DFT results

gaseous MoO2(OH)⁺, singlet, cation of: hydroxodioxomolybdenum by ωB97X-D3(BJ) => shortest centre–ligand Mo–O bond distance 1.641 Å, maximum centre-to-ligand Mo–O distance 1.811 Å, O-Mo-O bond angle (min.) 106 deg, maximum O-Mo-O angle 112 deg